Calculations on the complex formed by Zn replacing Sn and Sb replacing Sn in tetragonal rutile stannic oxide (ground-state structure at each charge state q) with HSE06 hybrid DFT (remark: the supercell may bias an open shell's anisotropy; not checked against measurements) yield a slope of the defect formation energy versus biaxial strain in the (001) plane (tensile positive) for charge state 0 of -7 meV/% and a ∂E<sub>form</sub>/∂ε for [100] uniaxial loading with free lateral relaxation, tensile strain positive, charge 0 of -1 meV/%.
Calculations on the complex formed by Ti replacing Hf and Sr replacing Hf in monoclinic hafnium dioxide (No. 14) (ground-state structure at each charge state q) with HSE06 hybrid DFT (remark: the pair may not be bound; the supercell may bias an open shell's anisotropy; not checked against measurements) yield a rate of change of the formation energy with equibiaxial tensile strain in (001), charge -3, Fermi level at the top of the valence band of -306 meV/% and a linear coefficient of E<sub>f</sub>(ε) for uniaxial stress in the [100] direction, ε > 0 in tension, charge state -3, ε<sub>F</sub> at the VBM of -200 meV/%.
With DD-r²SCAN, we obtain for Os replacing Al in alpha-aluminium oxide (ground-state structure at each charge state q) (remark: the supercell may bias an open shell's anisotropy; not checked against measurements) a rate of change of the formation energy with equibiaxial tensile strain in (001), charge +1, Fermi level at the top of the valence band of -112 meV/%, a dE_f/dε for uniaxial stress ∥ [100] (ε > 0 in tension, q = +1, E<sub>F</sub> = E<sub>VBM</sub>, min. over orientations) of -49 meV/% and a maximum strain derivative of the defect formation energy over orientations, uniaxial tension along [100], charge state +1, Fermi level at the VBM of -22 meV/%.
With DD-r²SCAN, we obtain for the complex formed by F replacing O and Al replacing Zr in hafnium zirconate (HfZrO<sub>4</sub>) (No. 7) (ordered phase of the alloy, minimum-energy defect configuration at each q) (remark: the supercell may bias an open shell's anisotropy; not checked against measurements) a rate of change of the formation energy with equibiaxial tensile strain in (001), charge -1, Fermi level at the top of the valence band of 25 meV/% and a linear coefficient of E<sub>f</sub>(ε) for uniaxial stress in the [100] direction, ε > 0 in tension, charge state -1, ε<sub>F</sub> at the VBM of 15 meV/%.